Computed values

Crystal  Symmetry  Method  Result
Bi2ZnO6  P4_2/mnm  r2SCAN meta-GGA  net spin moment 0.00 Bohr magnetons per atom
Cs2Nb2Se5S  P2_1  r²SCAN+rVV10  formation energy from the elements -1.20 eV/atom